Computed values

We ran rev-vdW-DF2 on the dissociation of adsorbed CH3CH(CH2)NC(CH3)NCH(CH3)CH3 into adsorbed CH3CH(CH)NC(CH3)NCH(CH3)CH3 and H on the Al/Co-terminated CoAl(110) surface (remark: the program warned about an electronic state) and found that its carbon-hydrogen distance in the activated complex (bond being broken) is 1.68 Å, its magnitude of the TS imaginary frequency with the slab atoms held fixed is 756 1/cm, its net Bader charge of the adsorbate at the transition state is -2.00 e and its ZPE correction to Ea,fwd is -0.13 eV.

When H atom transfer from adsorbed CH3CH2CH3 to the Si-terminated C54-TiSi2(111) surface, leaving CH3CH2CH2* is calculated with rev-vdW-DF2, the carbon-hydrogen distance in the activated complex (bond being broken) is 1.84 Å, the magnitude of the TS imaginary frequency with the slab atoms held fixed is 275 1/cm, the net Bader charge of the adsorbate at the transition state is -0.70 e and the ZPE correction to Ea,fwd is -0.14 eV.

When loss of H from the side group of cyclo[C(C(C)(CH2))CHCHC(CH2)CHCH]* to the surface, giving cyclo[C(C(C)(CH))CHCHC(CH2)CHCH]* + H*, on Ru(0001) is calculated with rev-vdW-DF2, the carbon-hydrogen distance in the activated complex (bond being broken) is 1.66 Å, the magnitude of the TS imaginary frequency with the slab atoms held fixed is 847 1/cm, the net Bader charge of the adsorbate at the transition state is -1.24 e and the ZPE correction to Ea,fwd is -0.18 eV.

We ran rev-vdW-DF2 on CH3CH2CH3* → CH3CH2CH2* + H* on Ir(111) and found that its carbon-hydrogen distance in the activated complex (bond being broken) is 1.54 Å, its magnitude of the TS imaginary frequency with the slab atoms held fixed is 860 1/cm, its net Bader charge of the adsorbate at the transition state is 0.09 e and its ZPE correction to Ea,fwd is -0.12 eV.

When the surface step CH2CCH* + O* → CHCCH* + OH* on the (321) face of molybdenum is calculated with rev-vdW-DF2, the carbon-hydrogen distance in the activated complex (bond being broken) is 1.48 Å, the length of the forming H-O bond in the transition state is 1.25 Å, the magnitude of the TS imaginary frequency with the slab atoms held fixed is 1538 1/cm, the net Bader charge of the adsorbate at the transition state is -2.28 e and the ZPE correction to Ea,fwd is -0.12 eV.

When Rh(CH2CHCH2)* → Rh(CH2CHCH)* + H* on Rh(211) is calculated with rev-vdW-DF2, the carbon-hydrogen distance in the activated complex (bond being broken) is 1.65 Å, the magnitude of the TS imaginary frequency with the slab atoms held fixed is 786 1/cm, the net Bader charge of the adsorbate at the transition state is -0.09 e and the ZPE correction to Ea,fwd is -0.13 eV.

When cyclo[C(CH2CH3)CH2CH2CH2CH]* → cyclo[C(CH2CH3)CH2CH2CHCH]* + H* on the Si-terminated (111) surface of NiSi2 is calculated with rev-vdW-DF2, the carbon-hydrogen distance in the activated complex (bond being broken) is 1.38 Å, the magnitude of the TS imaginary frequency with the slab atoms held fixed is 763 1/cm, the net Bader charge of the adsorbate at the transition state is -0.49 e and the ZPE correction to Ea,fwd is -0.18 eV.

When the CH3CCHCCH2* → CH2CCHCCH2* + H* step on the Si-terminated PtSi(011) slab (axes b < a < c) is calculated with rev-vdW-DF2, the carbon-hydrogen distance in the activated complex (bond being broken) is 1.83 Å, the magnitude of the TS imaginary frequency with the slab atoms held fixed is 988 1/cm, the net Bader charge of the adsorbate at the transition state is -1.58 e and the ZPE correction to Ea,fwd is -0.19 eV.

We ran rev-vdW-DF2 on the reaction CH3CH2C* → CH3CHC* + H* on Ru/Si-terminated CsCl-type RuSi(110) and found that its carbon-hydrogen distance in the activated complex (bond being broken) is 1.83 Å, its magnitude of the TS imaginary frequency with the slab atoms held fixed is 453 1/cm, its net Bader charge of the adsorbate at the transition state is -1.00 e and its ZPE correction to Ea,fwd is -0.14 eV.

When CH3CH(CH)NC(CH3)O* → CH3CH(C)NC(CH3)O* + H* on Co(0001) is calculated with rev-vdW-DF2, the carbon-hydrogen distance in the activated complex (bond being broken) is 1.68 Å, the magnitude of the TS imaginary frequency with the slab atoms held fixed is 702 1/cm, the net Bader charge of the adsorbate at the transition state is -1.05 e and the ZPE correction to Ea,fwd is -0.12 eV.

When the reaction cyclo[CH2CH2CH2CHCH]* → cyclo[CH2CH2CHCHCH]* + H* on Al-terminated Al3Ta(110) is calculated with rev-vdW-DF2, the carbon-hydrogen distance in the activated complex (bond being broken) is 1.60 Å, the magnitude of the TS imaginary frequency with the slab atoms held fixed is 874 1/cm, the net Bader charge of the adsorbate at the transition state is -1.27 e and the ZPE correction to Ea,fwd is -0.21 eV.

We ran rev-vdW-DF2 on the surface step CCHCH2CH(O)CHC* + O* → CCHCH(O)CH2CC* + OH* on the (110) face of tungsten and found that its carbon-hydrogen distance in the activated complex (bond being broken) is 1.50 Å, its length of the forming H-O bond in the transition state is 1.22 Å, its magnitude of the TS imaginary frequency with the slab atoms held fixed is 1405 1/cm, its net Bader charge of the adsorbate at the transition state is -3.53 e and its ZPE correction to Ea,fwd is -0.12 eV.

We ran rev-vdW-DF2 on the reaction CH2CCH* → CHCCH* + H* on Al-terminated RuAl(100) and found that its carbon-hydrogen distance in the activated complex (bond being broken) is 1.59 Å, its magnitude of the TS imaginary frequency with the slab atoms held fixed is 1264 1/cm, its net Bader charge of the adsorbate at the transition state is -2.66 e and its ZPE correction to Ea,fwd is -0.18 eV.

When the dissociation of adsorbed CH2CHCC into adsorbed CHCHCC and H on the Al/Rh-terminated RhAl(110) surface is calculated with rev-vdW-DF2, the carbon-hydrogen distance in the activated complex (bond being broken) is 1.61 Å, the magnitude of the TS imaginary frequency with the slab atoms held fixed is 803 1/cm, the net Bader charge of the adsorbate at the transition state is -1.18 e and the ZPE correction to Ea,fwd is -0.14 eV.

We ran rev-vdW-DF2 on the surface step CH3CH(CH3)NC(CH3)N* + O* → CH3C(CH3)NC(CH3)N* + OH* on the (111) face of copper and found that its carbon-hydrogen distance in the activated complex (bond being broken) is 1.38 Å, its length of the forming H-O bond in the transition state is 1.21 Å, its magnitude of the TS imaginary frequency with the slab atoms held fixed is 1363 1/cm, its net Bader charge of the adsorbate at the transition state is -1.50 e and its ZPE correction to Ea,fwd is -0.17 eV.

When the dissociation of adsorbed CH3CCHCCH3 into adsorbed CH3CCHCCH2 and H on the Co/Si-terminated CoSi(100) surface is calculated with rev-vdW-DF2, the carbon-hydrogen distance in the activated complex (bond being broken) is 1.73 Å, the magnitude of the TS imaginary frequency with the slab atoms held fixed is 555 1/cm, the net Bader charge of the adsorbate at the transition state is -1.04 e and the ZPE correction to Ea,fwd is -0.12 eV.